Calculated properties

the reaction TiCpCl3* → Ti(cyclo[CCHCHCHCH])Cl3* + H* on Al-terminated γ-TiAl(110) by r2SCAN+rVV10//rev-vdW-DF2 (remark: the same calculation in rev-vdW-DF2 missed its lab check; the energy of spin polarization is rev-vdW-DF2's; the slab's lower magnetic state isn't used) → activation energy from the adsorbed reactant 1.04 eV, transition-state energy relative to the gas-phase reactant 0.13 eV
amorphous Si2N2O network, reaction Si-N + NH3 → Si-NH2 + H-N of one molecule with one Si-N bond, one representative bond, d(Si–N) = 1.75 Å, forming ∠Si–N–Si = 90° and 151°, attacked Si bound to 4 N, leaving N to 3 Si by r2SCAN on r2SCAN+rVV10 geometries (remark: barely checked against measurements; a learned potential made the glass; other bonds change too; probably about 0.2 eV too low, to judge by coupled cluster on molecules; the highest of 2 saddles; includes the molecule's move from another atom, where it may react more easily; leaves out any barrier to the bond's final parting) → E_act with respect to the molecule's most favorable state next to the bond 2.49 eV
CH3C* on the Ni-terminated δ-Ni2Si(100) surface (axes b < a < c) by rev-vdW-DF2 → Bader net charge Q_ads -0.93 e, change in work function due to adsorption of one adsorbate per 1.05 nm² -0.50 eV, maximum harmonic vibrational wavenumber of the adsorbate 3009 1/cm
isolated slab with 6 metal-atom layers built from bulk antipolar Pbca Hf0.5Zr0.5O2 in the (010) orientation, Miller indices referred to a 10.0 × 5.2 × 5.1 Å cell, alternating Hf and Zr planes, 5 H2O adsorbed per 51 Å² cell on each surface by r2SCAN+rVV10 (remark: not checked against measurements) → diagonal component of the surface stress tensor along the 5.06 Å cell edge (tension positive) -1.99 N/m, surface stress component perpendicular to the 5.06 Å axis (positive in tension) -0.41 N/m, absolute off-diagonal component of the surface stress tensor, with one axis along the 5.06 Å cell edge 0.08 N/m
amorphous multicomponent oxide with In, Ga and Zn cations in a mole ratio of 10:1:1, H atom (neighbours In at 1.80 Å (which has 5 O), In at 1.83 Å (5 O); nearest O at 2.60 and 2.64 Å) at interstitial H (charge -1; as H on metal; nearest metals In at 1.8 Å, In at 1.8 Å, In at 3.2 Å, In at 3.3 Å and In at 3.5 Å) by r²SCAN (remark: such values missed their lab check, which had only other elements; a learned potential made the glass; usually not the lowest form at this charge; includes a lasting rearrangement of the glass) → ²H quadrupole coupling constant C_Q 0.095 MHz, quadrupolar asymmetry 0.04
gaseous SeOF3⁻, singlet, anion of: trifluorooxoselenium by ωB97X-D3(BJ) → zero-point energy 0.246 eV, harmonic wavenumber of the lowest-frequency vibration 181 1/cm, highest ν_harm 1029 1/cm
CoPdP in P4/nmm, r2SCAN structure by HSE06 + Boltzmann transport with a constant mean free path (remark: not checked against measurements) → orbital magnetoresistance with the field perpendicular to the current (three-axis average, field × mean free path = 100 T nm) 2.1 %, orbital magnetoresistance with the field perpendicular to the current (three-axis average, field × mean free path = 1000 T nm) 86 %, longitudinal orbital MR (three-axis average, field × mean free path = 100 T nm) 1.6 %, longitudinal orbital MR (three-axis average, field × mean free path = 1000 T nm) 56 %
amorphous Al2O3 film surface with an areal OH density of 7.2/nm², reaction BuCCH → C6H9* + H* (by C-H scission; BuCCH = 1-hexyne), 1.11 nm² slab cell, gas phase at 10 Pa by transition-state theory on r2SCAN+rVV10 (remark: this method missed its lab check on sticking probabilities; a lower path may exist; includes a surface proton's move; one patch of a glass that a learned potential made; the slab has a lower form; with estimated vibrations) → base-10 logarithm of the Arrhenius A factor for reaction from the adsorbed precursor state in s⁻¹ at 250 °C 10.9, log10 of the rate constant from the adsorbed state in s⁻¹ at 250 °C -0.4
a-SiO2 (1.4 free OH nm⁻²), etch step (*O)2SiF2 + Cl2(g) → (*O)SiClF2 + *OCl (Cl2 breaking the Si-O back bond; once the site has reacted with 1 HF), Si site with initial bond lengths Si-F 1.58, 1.58 Å and Si-O 1.59, 1.60 Å, breaking the 1.59 Å bond, 1.45 nm² cell by transition-state theory on HSE06-D3(BJ)//r2SCAN+rVV10 with a ωB97M-V cluster correction (remark: r2SCAN+rVV10 missed its lab check on barriers; a lower path may exist; one patch of a glass that a learned potential made; one site of one small amorphous model; the surface is metastable, as it has a lower form) → log₁₀[r(1 Torr, 25 °C)/s⁻¹] for reaction from the gas phase (r per free site) -53.6, log₁₀[r(1 Torr, 250 °C)/s⁻¹] for reaction from the gas phase (r per free site) -29.7, log₁₀[r(1 Torr, 600 °C)/s⁻¹] for reaction from the gas phase (r per free site) -16.9, common logarithm of the rate coefficient in s⁻¹ for crossing the barrier from the adsorbed state at 25 °C -49.8, common logarithm of the rate coefficient in s⁻¹ for crossing the barrier from the adsorbed state at 250 °C -23.5, common logarithm of the rate coefficient in s⁻¹ for crossing the barrier from the adsorbed state at 600 °C -9.4
the aqueous cleavage of the Si-O bond of Si(OH)2F-OSiH3 (a cluster model of SiO2) by acid hydrolysis with H3O⁺, 4 further explicit waters, etchant at 1 mol/L, associative path by PBE0-D3(BJ)/SMD//B3LYP-D4 (remark: this method missed its lab check; in ωB97M-V/SMD it lies below a neighboring minimum, so is no barrier from that side; probably too high, as the hydronium must stay beside the bond) → relative free energy of the second transition structure (H transfer) at 25 °C, with the sum of the isolated reactants set to zero 55.8 kJ/mol
stack of α-In2Se3-type In2S3 (fourfold side down), α-In2Se3-type In2S3 (fourfold side down) and α-In2Se3-type In2S3 (fourfold side up) (bottom to top) in AbBcA BaAcB AcBbA stacking, stacking sequence read from the bottom up, capital letters denote anions by optB86b-vdW (remark: not checked against measurements) → lattice constant (fixed at the monolayer value) 3.882 angstrom
the fcc Ir(111) / C11b MoSi2(110) junction, listed from the bottom up, matched at 3:1 surface cells, strained by up to 2.2%, close-packed rows parallel by RPBE (remark: the same calculation in r2SCAN missed its lab check; an idealized interface) → W_adh, MoSi2 on Ir 3.93 J/m²
Si (Fd-3m) with N on 1.56% of the Si sites (7.7×10²⁰ cm⁻³), periodic array of neutral dopants, at the undoped r2SCAN lattice, site symmetry 3m, no spin-orbit coupling by LAK on r2SCAN geometries (remark: not checked against measurements; another form is close in energy, and other methods may prefer it) → total magnetization per dopant atom 1 μB, N magnetic moment 0.06 μB, magnetic moment on the nearest neighbors of N 0.25 μB
hexagonal La2O3, N–N complex (N_O–N_O), ground-state structure at each charge state q by r²SCAN (remark: the pair may not be bound; not checked against measurements) → relaxation volume of the defect with charge -2, electron chemical potential at the VBM 6.8 Å3, relaxation volume in charge state -2 with the Fermi level at the conduction band minimum 6.2 Å3, strain derivative of the defect formation energy, dE_f/dε, for biaxial tension in the (001) plane, q = -2, EF at the VBM -190 meV/%, rate of change of the formation energy with uniaxial-stress tensile strain along [100], q = -2, Fermi energy at the valence band edge, lowest value over orientations -39 meV/%, maximum strain derivative of the defect formation energy over orientations, uniaxial tension along [100], charge state -2, Fermi level at the VBM -35 meV/%
EtSH adsorbed on bare rutile TiO2(110), associative (non-dissociative) adsorption at 0.87 nm⁻² by RPBE-D3//r2SCAN+rVV10 (remark: not checked against measurements; depends on the slab's thickness) → electronic adsorption energy ΔE_ads, exothermic negative -1.05 eV
a Si dangling bond (backed by two Si and one O) near the interface of HfO2/SiO2 on Si(001), 0.5 Å into the Si from interface 4, the lower (001) face of Si against SiO2, total charge 0, reaction: Si-H + HCl → Si-Cl + H2 by RPBE + transition-state theory with a kT/h prefactor (remark: one path at one site in one model; not checked against measurements) → decadic logarithm of the forward rate constant in 1/s, corrected for zero-point energy, at 125 °C 3.0, decadic logarithm of the forward rate constant in 1/s, corrected for zero-point energy, at 400 °C 7.3, log10(k_rev/s⁻¹) with zero-point energy correction at 125 °C -1.9, log10(k_rev/s⁻¹) with zero-point energy correction at 400 °C 4.4